DFT results

Crystal	Case	Method	Q_Bader(Rh), q = +2 [e]	Q_Bader(Rh), q = +1 [e]	Q_Bader(Rh), q = -2 [e]
luzonite-type Ga3AlAs4	point defect Rh_Ga, an ordered alloy	DFT (r2SCAN)	-0.04	-0.03	-0.14